First-principles data

| crystal | case | theory | remark | result |
|---|---|---|---|---|
| a Si dangling bond (backed by one Ge, one O and one Si) near the interface of HfO2/SiO2 on Si0.5Ge0.5(001) strained to Si | 0.4 Å into the Si0.5Ge0.5 from interface 4, the lower (001) face of Si0.5Ge0.5 against SiO2, total charge 0, reaction: Si-H → bare Si + H in a nearby bond | RPBE | one path at one site in one model; the bonds that change differ from those named; the same calculation in HSE06 missed its lab check | activation barrier in the forward direction 2.52 eV; reverse activation energy 0.84 eV; reaction energy 1.68 eV |
| germanium dangling bond back-bonded to three germanium atoms near the interface of Al$_{2}$O$_{3}$ with Ge(001) | 0.7 Å into the Ge from interface 1, the upper (001) face of Ge against Al2O3, total charge +1, reaction: Ge-H + H on an anion → bare Ge + H2 | HSE06 hybrid DFT | one path at one site in one model; an end point may not be fully relaxed; the reactants have a lower arrangement; not checked against measurements | activation barrier in the forward direction 2.30 eV |
| S vacancy near the interface of amorphous Al$_{2}$O$_{3}$ on single-layer MoS$_{2}$ | 1.5 Å into the monolayer MoS2 from interface 1, total charge 0, reaction: the S vacancy + H2 → 2 H on its cations | RPBE | one path at one site in one model; not checked against measurements | activation barrier in the forward direction 0.68 eV; reverse activation energy 0.88 eV; reaction energy -0.19 eV |
| a Si dangling bond (backed by two Si and one O) near the interface of HfO2/SiO2 on Si(001) | 0.6 Å into the Si from interface 1, the upper (001) face of Si against SiO2, total charge 0, reaction: Si-H + HF → Si-F + H2 | RPBE | one path at one site in one model; not checked against measurements | activation barrier in the forward direction 0.57 eV; reverse activation energy 2.61 eV; reaction energy -2.04 eV |
| near-interface Si dangling bond with two C and one N back-bonds at nitrided SiO$_{2}$ on 4H-SiC(11-20) | 0.6 Å into the 4H-SiC from interface 2, total charge 0, reaction: Si-H → H in one of that atom's back bonds | RPBE | one path at one site in one model; the same calculation in HSE06 missed its lab check | activation barrier in the forward direction 2.93 eV; reverse activation energy 0.40 eV; reaction energy 2.53 eV |
| an N vacancy near the interface of Si3N4 on the polar faces of Al0.25Ga0.75N | 1.2 Å into the amorphous Si3N4 from interface 1, the metal face, (0001), of Al0.25Ga0.75N against Si3N4, total charge +2, reaction: H in the N vacancy → the vacancy + H on a nearby anion | r2SCAN meta-GGA | one path at one site in one model; a higher saddle may be missing; more than one step, with one saddle converged; not checked against measurements | activation barrier in the forward direction 2.52 eV |
| Si_3≡Si• centre near the interface of SiO$_{2}$ on Si$_{0.75}$Ge$_{0.25}$(001) strained to Si | 0.8 Å into the Si0.75Ge0.25 from interface 2, total charge 0, reaction: Si-H → H in one of that atom's back bonds | RPBE | one path at one site in one model; the same calculation in HSE06 missed its lab check | activation barrier in the forward direction 1.63 eV; reverse activation energy 0.23 eV; reaction energy 1.40 eV |
| Si dangling bond (Ge, O, Si back bonds) near the interface in HfO$_{2}$/SiO$_{2}$/Si$_{0.75}$Ge$_{0.25}$(001) strained to match Si | 0.6 Å into the Si0.75Ge0.25 from interface 1, the upper (001) face of Si0.75Ge0.25 against SiO2, total charge 0, reaction: Si• + H2 → Si-H + H | RPBE | one path at one site in one model; the released atom ends up bonded, not free; the same calculation in HSE06 missed its lab check | activation barrier in the forward direction 0.77 eV |
| non-defect O atom near the interface of a-InGa$_{3}$Zn$_{2}$O$_{8}$ with an a-Al$_{2}$O$_{3}$ overlayer | 1.2 Å into the amorphous Al2O3 from interface 2, total charge +1, reaction: O-H → H on another O, sought towards the channel's middle | HISS | one path at one site in one model; not checked against measurements | activation barrier in the forward direction 0.93 eV |
| Ga3≡N• dangling bond near the SiO$_{2}$/GaN(1-100) interface | 0.8 Å into the GaN from interface 1, total charge 0, reaction: N• + H2 → N-H + H | RPBE | one path at one site in one model; not checked against measurements | activation barrier in the forward direction 0.02 eV |
| an O vacancy near the interface of amorphous HfO2 on amorphous In2O3 | 0.0 Å into the amorphous HfO2 from interface 1, total charge +2, reaction: H in the O vacancy + H on a nearby anion → the vacancy + H2 | HSE06 hybrid DFT | one path at one site in one model; the start differs between HSE06 and r2SCAN; not checked against measurements | activation barrier in the forward direction 1.15 eV; reaction energy 0.97 eV |
| ordinary Ga–O bond in the vicinity of the interface of amorphous Al$_{2}$O$_{3}$ on amorphous InGaZnO$_{4}$ | 2.3 Å into the amorphous InGaZnO4 from interface 1, total charge 0, reaction: among the atoms of Ga-O + H2, a step that breaks Ga-O, In-O, In-O, In-O, Zn-O, Zn-O, Zn-O, O-Al and H-H and forms In-O, In-O, Zn-O, Zn-H, Zn-O, O-H and O-Al | r2SCAN meta-GGA | one path at one site in one model; a more direct path may be much lower; may include a change elsewhere in the stack; not checked against measurements | activation barrier in the forward direction 1.01 eV; reverse activation energy 0.33 eV |
| an O dangling bond (backed by one Ge) near the interface of GeO2 on Ge(001) | 5.0 Å into the amorphous GeO2 from interface 2, total charge 0, reaction: O-H → bare O + H on a nearby anion | r2SCAN meta-GGA | one path at one site in one model; not checked against measurements | activation barrier in the forward direction 1.87 eV; reverse activation energy 0.23 eV; reaction energy 1.64 eV |
| silicon dangling bond with two O back-bonds and one Si back-bond near the SiO$_{2}$/Si(001) interface (model no. 2) | 0.9 Å into the amorphous SiO2 from interface 1, total charge 0, reaction: Si-H → bare Si + H in a nearby bond | HSE06 hybrid DFT | one path at one site in one model; more than one step, with one saddle converged; this method missed its lab check | activation barrier in the forward direction 3.05 eV; reverse activation energy 0.40 eV |
| near-interfacial V_O in an amorphous Al$_{2}$O$_{3}$/InGaZn$_{4}$O$_{7}$ bilayer, both layers amorphous | 0.7 Å into the amorphous Al2O3 from interface 1, total charge +1, reaction: H in the O vacancy → the vacancy + H on a nearby anion | HISS | one path at one site in one model; not checked against measurements | activation barrier in the forward direction 2.03 eV |
| V_O near the a-Al$_{2}$O$_{3}$/bixbyite-In$_{2}$O$_{3}$(001) interface | 5.2 Å into the amorphous Al2O3 from interface 1, total charge +1, reaction: H in the O vacancy → the vacancy + H on a nearby anion | HISS | one path at one site in one model; may include a change elsewhere in the stack; not checked against measurements | activation barrier in the forward direction 2.60 eV |
| non-defect O atom near the interface of a-In$_{3}$GaZn$_{2}$O$_{8}$ with an a-Al$_{2}$O$_{3}$ overlayer | 0.1 Å into the amorphous In3GaZn2O8 from interface 1, total charge +1, reaction: O-H → H on another O, sought towards the channel's middle | r2SCAN meta-GGA | one path at one site in one model; not checked against measurements | activation barrier in the forward direction 0.56 eV; reverse activation energy 0.79 eV; reaction energy -0.23 eV |
| O-vacancy defect near the interface between Si$_{4}$O$_{5}$N$_{2}$ and Si(001) | 4.7 Å into the amorphous Si4O5N2 from interface 1, total charge 0, reaction: among the atoms of Si-Si + H2, a step that breaks H-H and forms Si-H and Si-H | HISS | one path at one site in one model; a more direct path may be much lower; may include a change elsewhere in the stack; not checked against measurements | activation barrier in the forward direction 1.16 eV; reverse activation energy 4.22 eV |
| regular Hf-O bond near the interface of orthorhombic Hf0.5Zr0.5O2(100) on amorphous SiO2 | 0.2 Å into the orthorhombic Hf0.5Zr0.5O2 from interface 1, total charge 0, reaction: among the atoms of Hf-O + H2O, a step that breaks Hf-O, O-Si and O-H and forms O-H | HSE06 hybrid DFT | one path at one site in one model; a more direct path may be much lower; not checked against measurements | activation barrier in the forward direction 0.98 eV; reverse activation energy 0.72 eV |
| near-interfacial V_O in an amorphous ZrO$_{2}$/SiO$_{2}$ bilayer, both layers amorphous | 0.3 Å into the amorphous ZrO2 from interface 1, total charge 0, reaction: the O vacancy + H2 → 2 H on its cations | RPBE | one path at one site in one model; the H2 is bound to the site; may include a change elsewhere in the stack; the reactants have a lower arrangement; not checked against measurements | activation barrier in the forward direction 0.16 eV; reaction energy -0.97 eV |
| a regular Ga-O bond near the interface of amorphous HfO2 on amorphous InGa3Zn2O8 | 2.2 Å into the amorphous InGa3Zn2O8 from interface 1, total charge 0, reaction: Ga-O + NH3 → Ga-NH2 + H-O | r2SCAN meta-GGA | one path at one site in one model; more than one step, with one saddle converged; not checked against measurements | activation barrier in the forward direction 1.05 eV |
| silicon dangling bond back-bonded to three silicon atoms near the interface of Al$_{2}$O$_{3}$ with Si(001) | 0.9 Å into the Si from interface 1, the upper (001) face of Si against Al2O3, total charge +1, reaction: Si-H + H on an anion → bare Si + H2 | HSE06 hybrid DFT | one path at one site in one model; a doubtful saddle; no saddle lies above both ends; this method missed its lab check | activation barrier in the forward direction 2.04 eV |
| vacant O site near the boundary between non-crystalline SiO$_{2}$ and non-crystalline InGaZnO$_{4}$ (model 2) | 5.3 Å into the amorphous SiO2 from interface 2, total charge 0, reaction: Si-Si + H2 → Si-H + H-Si | r2SCAN+rVV10 | one path at one site in one model; may include a change elsewhere in the stack; not checked against measurements | activation barrier in the forward direction 1.54 eV; reverse activation energy 3.51 eV; reaction energy -1.97 eV |
| Si dangling bond (backed by two O and one Ge) near the interface of SiO2 on Ge(001) | 1.1 Å into the amorphous SiO2 from interface 2, total charge 0, reaction: Si• + HF → Si-F + H | r2SCAN meta-GGA | one path at one site in one model; the released atom ends up bonded, not free; not checked against measurements | activation barrier in the forward direction 0.13 eV |
| Ga dangling bond back-bonded to three N atoms near the Al$_{2}$O$_{3}$/Al$_{0.25}$Ga$_{0.75}$N(0001) interface | 0.9 Å into the Al0.25Ga0.75N from interface 1, the Ga face, (0001), of Al0.25Ga0.75N against Al2O3, total charge 0, reaction: Ga• + H2 → Ga-H + H | r2SCAN+rVV10 | one path at one site in one model; not checked against measurements | activation barrier in the forward direction 0.62 eV; reverse activation energy 0.07 eV; reaction energy 0.55 eV |
| a regular As-As bond near the interface of Al2O3 on As-terminated In0.5Ga0.5As(001) | 1.2 Å into the In0.5Ga0.5As from interface 2, the lower As-terminated (001) face of In0.5Ga0.5As against Al2O3, total charge 0, reaction: As-As + H2 → As-H + H-As | HSE06 hybrid DFT | one path at one site in one model; a higher saddle may be missing; more than one step, with one saddle converged; not checked against measurements | activation barrier in the forward direction 0.89 eV; reverse activation energy 0.97 eV |
| near-interfacial V_O in an amorphous Al$_{2}$O$_{3}$/SiO$_{2}$ bilayer, both layers amorphous | 0.9 Å into the amorphous SiO2 from interface 1, total charge 0, reaction: Si-Si + H2 → Si-H + H-Si | HSE06 hybrid DFT | one path at one site in one model; not checked against measurements | activation barrier in the forward direction 2.69 eV; reverse activation energy 1.83 eV; reaction energy 0.86 eV |
| Si2=N• dangling bond near the Si$_{3}$N$_{4}$/Si(001) interface | 0.4 Å into the Si from interface 1, total charge 0, reaction: N• + H2 → N-H + H | LC-ωPBE | one path at one site in one model; the released atom ends up bonded, not free; the reactants have a lower arrangement; not checked against measurements | activation barrier in the forward direction 0.50 eV |
| regular Hf-O bond near the interface of monoclinic HfO2(001) on amorphous SiO2 | 0.3 Å into the monoclinic HfO2 from interface 1, total charge 0, reaction: Hf-O + HF → Hf-F + H-O | r2SCAN meta-GGA | one path at one site in one model; the bonds that change differ from those named; not checked against measurements | activation barrier in the forward direction 0.25 eV; reverse activation energy 0.37 eV; reaction energy -0.12 eV |
| ordinary In–O bond in the vicinity of the interface of amorphous HfO$_{2}$ on amorphous InGaZn$_{4}$O$_{7}$ | 0.7 Å into the amorphous InGaZn4O7 from interface 2, total charge 0, reaction: In-O + H2 → In-H + H-O | r2SCAN+rVV10 | one path at one site in one model; not checked against measurements | activation barrier in the forward direction 1.45 eV; reverse activation energy 1.29 eV; reaction energy 0.16 eV |
| O vacancy near the interface of SiO2 on relaxed Si0.25Ge0.75(001) | 0.1 Å into the Si0.25Ge0.75 from interface 1, total charge 0, reaction: Si-Si + H2 → Si-H + H-Si | HISS | one path at one site in one model; the reactants have a lower arrangement; not checked against measurements | activation barrier in the forward direction 1.71 eV; reaction energy -0.27 eV |
| germanium dangling bond with two Si back-bonds and one Ge back-bond near the SiO$_{2}$/Si$_{0.5}$Ge$_{0.5}$(001) interface, Si$_{0.5}$Ge$_{0.5}$ relaxed | 0.9 Å into the Si0.5Ge0.5 from interface 1, total charge 0, reaction: Ge• + H2O → Ge-OH + H | r2SCAN+rVV10 | one path at one site in one model; the released atom ends up bonded, not free; not checked against measurements | activation barrier in the forward direction 0.92 eV |